Q: What does r2SCAN+rVV10 give for the band of the symmetric Ge-H stretch of GeH2 bonded to two Ge (one mode per cell) at the reacting site after the step Ge2H6(g) → Ge2H5* + H* (at the two atoms of one dimer (bare Ge and bare Ge)) on pristine Si(001)(2×1) (in-plane cell area of 2.4 nm²) (remark: the product may have lower forms)?
A: The ω_harm is 2099 cm^-1, the anharmonic vibrational frequency in the Morse approximation is 2020 cm^-1 and the harmonic frequency with H replaced by D is 1492 cm^-1.

Q: What does r2SCAN+rVV10 give for the band of the C-H stretch of CH3 bonded to two Rh (the lower in wavenumber of 2 such; one mode per cell) at the reacting site after the step AlMe3 → AlMe2* + Me* on pristine Rh(111) slab (in-plane cell area of 1.0 nm²) (remark: such values missed their lab check in r2SCAN+rVV10; the product may have lower forms)?
A: The ω_harm is 2281 cm^-1, the anharmonic vibrational frequency in the Morse approximation is 2145 cm^-1 and the harmonic frequency with H replaced by D is 1666 cm^-1.

Q: What does r2SCAN+rVV10 give for the band of the Ga-O stretch of OH bonded to Ga (one mode per cell) at the reacting site before the step O-SiH2(NEt2)* + H2O → O-SiH2(OH)* + HNEt2 (earlier: SiH2(NEt2)2 binds at O-H and loses NEt2 as HNEt2) on amorphous InGaZnO4 surface with 6.9 OH groups per nm² (in-plane cell area of 1.2 nm²) (remark: such values missed their lab check in r2SCAN+rVV10; one small patch, and a learned potential made the glass)?
A: The ω_harm is 619 cm^-1.

Task: estimate the r2SCAN result for the Li_Ga–Sc_Ga complex in GaN (charge -2, Cs symmetry, local vibrational mode: the 5th highest of 9, mostly of atoms other than the defect's Li, in a phonon gap) (remark: its lab check passed, but had no case like this).
Answer: harmonic vibrational wavenumber 503 cm^-1, harmonic frequency with ⁶Li replacing ⁷Li at the defect's Li site 503 cm^-1 and harmonic LVM frequency for ¹⁵N instead of ¹⁴N at one nitrogen located 2.03 Å from the defect lithium 497 cm^-1

Q: What does r2SCAN give for the Be_Ga–Ga_Sb complex in GaSb (charge -1, C3v symmetry, local vibrational mode: the highest of 2 found about its light atoms, 2-fold degenerate)?
A: The harmonic vibrational wavenumber is 507 cm^-1 and the harmonic wavenumber for a supercell of 64 lattice sites with single-k-point sampling is 501 cm^-1.

Q: What does PBEsol give for the band of the bend of OH bonded to Si (mixed with the motion of the slab's own bonds; the lower in wavenumber of 2 such; one mode per cell) at the reacting site after the step O-HfCl3* + MeNH2 → O-HfCl2(NHMe)* + HCl (earlier: HfCl4 binds at O-H and loses Cl as HCl) on hydroxylated α-cristobalite SiO2(101) (single silanols, 4.9 OH/nm²) (in-plane cell area of 1.6 nm²) (remark: such values missed their lab check in r2SCAN+rVV10; another conformer than in r2SCAN+rVV10; the product may have lower forms; less sure, as it couples to atoms that were held)?
A: The ω_harm is 866 cm^-1.

Q: What does r2SCAN+rVV10 give for a loss peak (mostly the O-H stretch of weakly hydrogen-bonded OH bonded to Al) in the infrared difference spectrum (after less before, reacting groups only, field normal to the surface, 20 cm-1 line width) of the step O-H* + HfCl4 → O-HfCl3* + HCl on AlN(10-10) passivated with one OH group on every outermost Al and one H atom on every outermost N (in-plane cell area of 0.9 nm²) (remark: the product may have lower forms)?
A: The ω_harm is 3751 cm^-1.

Task: estimate the r2SCAN+rVV10 result for the band of the bend of CH bonded to two C and Pt (the 6th highest in wavenumber of 7 such; 2 modes per cell) at the reacting site after the step Pt(MeCp)Me3 → Pt(MeCp)Me2* + Me* on p(2×2)-O on Ru(0001) at a quarter monolayer in hcp hollows (in-plane cell area of 1.0 nm²) (remark: such values missed their lab check in r2SCAN+rVV10; the product may have lower forms).
Answer: mean harmonic wavenumber weighted by IR intensity 879 cm^-1 and harmonic frequency with H replaced by D 685 cm^-1

Task: estimate the rev-vdW-DF2 result for the band of the bend of OH bonded to Si (4 modes per cell) at the reacting site before the step O-H* + Hf(NMe2)4 → O-Hf(NMe2)3* + HNMe2 on (0001)-oriented β-Si3N4 with 6.0 OH and 6.0 NH surface species per nm² (in-plane cell area of 1.5 nm²) (remark: such values missed their lab check in r2SCAN+rVV10).
Answer: mean harmonic wavenumber weighted by IR intensity 977 cm^-1

Task: estimate the PBEsol result for the band of the bend of OH bonded to two Al (the highest in wavenumber of 4 such; one mode per cell) at the reacting site after the step O-H* + Si(nPr)Cl3 → O-Si(nPr)Cl2* + HCl on (0001)-oriented α-Al2O3 with a hydroxylated surface (15.3 bridging OH sites/nm²) (in-plane cell area of 1.4 nm²) (remark: such values missed their lab check in r2SCAN+rVV10; the product may have lower forms).
Answer: ω_harm 1085 cm^-1

Q: What does r2SCAN+rVV10 give for the band of the symmetric Mo-O stretch of O bonded to In and Mo (one mode per cell) at the reacting site after the step MoO2Cl2 → MoO2Cl* + Cl* on bare C-type In2O3(111) (in-plane cell area of 1.8 nm²) (remark: such values missed their lab check in r2SCAN+rVV10; other bonds also changed, which the equation doesn't show; noisy force constants; the product may have lower forms)?
A: The ω_harm is 944 cm^-1.

Task: estimate the rev-vdW-DF2 result for the band of the C-H stretch of CH3 bonded to N (the lower in wavenumber of 2 such; one mode per cell) at the reacting site after the step SiMe3(NMe2) → SiMe3* + NMe2* on clean Ge(100)-p(2×2) with buckled dimers (in-plane cell area of 1.3 nm²) (remark: the product may have lower forms).
Answer: ω_harm 2806 cm^-1

Q: What does HSE06 at r2SCAN's lattice give for the C_O–Mg_Hf complex in ferroelectric orthorhombic HfO2 (charge -1, at a 3-fold site of O, C1 symmetry, local vibrational mode: the only one, mainly a stretch of O-C) (remark: its lab check passed, but had no case like this)?
A: The harmonic vibrational wavenumber is 1010 cm^-1.

Task: estimate the RPBE at r2SCAN's lattice result for N on O's site next to N on O's site in alpha-quartz GeO2 (P3121) (charge +1, C1 symmetry, local vibrational mode: the 2nd highest of 5, in a phonon gap) (remark: its lab check passed, but had no case like this).
Answer: harmonic vibrational wavenumber 770 cm^-1

Task: estimate the r2SCAN+rVV10 result for a gain peak (mostly the C-O stretch of CO bonded to Mo; the lower in wavenumber of 2 such) in the infrared difference spectrum (after less before, reacting groups only, field normal to the surface, 20 cm-1 line width) of the step Mo(CO)6 → Mo(CO)5* + CO* on bare Al(111) (1.1 nm² cell) (remark: such values missed their lab check in r2SCAN+rVV10; the product may have lower forms).
Answer: ω_harm 2035 cm^-1

Task: estimate the rev-vdW-DF2 result for the band of the antisymmetric deformation of CH3 bonded to N (the higher in wavenumber of 2 such; 2 modes per cell) at the reacting site before the step NMe2* → MeN=CH2* + H* (earlier: NMe2 is adsorbed alone) on pristine Mo(110) slab (in-plane cell area of 1.1 nm²) (remark: such values missed their lab check in r2SCAN+rVV10).
Answer: mean harmonic wavenumber weighted by IR intensity 1431 cm^-1

Q: What does RPBE at r2SCAN's lattice give for Mg on Si's site next to P on C's site in 4H-SiC (P63mc) (4H polytype, charge -1, C3v symmetry, local vibrational mode: the 2nd highest of 5, mostly of atoms other than the defect's Mg) (remark: may lie within the host's longitudinal optical band)?
A: The harmonic vibrational wavenumber is 955 cm^-1.

Q: What does rev-vdW-DF2 give for the band of the O-H stretch of OH bonded to three La (7 modes per cell) on La2O3(0001) (hexagonal, hydroxylated, 10.0 OH/nm²) (in-plane cell area of 1.2 nm²) (remark: such values missed their lab check in r2SCAN+rVV10; one of several forms of this termination)?
A: The mean harmonic wavenumber weighted by IR intensity is 3672 cm^-1.

Q: What does HSE06 give for the O_Se–P_Se complex in 2H-WSe2 (P63/mmc) (2H polytype, at the measured lattice, charge -1, C3v symmetry, local vibrational mode: the 3rd highest of 5)?
A: The harmonic vibrational wavenumber is 412 cm^-1.

Task: estimate the r2SCAN result for the C_O–Ta_Hf complex in HfZrO4 (Pc) (polar orthorhombic phase, Hf and Zr in alternate (001) planes, charge -3, at a 4-fold site of O, C1 symmetry, local vibrational mode: the only one) (remark: its lab check passed, but had no case like this).
Answer: harmonic vibrational wavenumber 853 cm^-1 and harmonic frequency with ¹³C substituted for ¹²C at the defect C atom 826 cm^-1

Q: What does r2SCAN give for the Cl_S–O_S complex in 2H-MoS2 (P63/mmc) (2H polytype, at the measured lattice, charge 0, Cs symmetry, local vibrational mode: the 3rd highest of 3) (remark: may lie within the host's longitudinal optical band)?
A: The harmonic vibrational wavenumber is 499 cm^-1.

Task: estimate the RPBE at r2SCAN's lattice result for the N_O–Va_O complex in cubic Y2O3 (Ia-3) (charge +1, C1 symmetry, local vibrational mode: the only one, mainly a stretch of Y-N) (remark: its lab check passed, but had no case like this).
Answer: harmonic vibrational wavenumber 667 cm^-1

Q: What does rev-vdW-DF2 give for the band of the rock of CH3 bonded to N (mixed with the antisymmetric N-C stretch of CH3 bonded to N; the 3rd highest in wavenumber of 3 such; one mode per cell) at the reacting site after the step SiMe3(NMe2) → SiMe3* + NMe2* on bare Ag(111) (1.2 nm² cell) (remark: such values missed their lab check in r2SCAN+rVV10; the product may have lower forms)?
A: The ω_harm is 1009 cm^-1.

Task: estimate the RPBE at r2SCAN's lattice result for the Ag_Zn–S_O complex in ZnO (charge 0, nearly C3v symmetry, local vibrational mode: the 3rd highest of 3, in a phonon gap) (remark: its lab check passed, but had no case like this).
Answer: harmonic vibrational wavenumber 353 cm^-1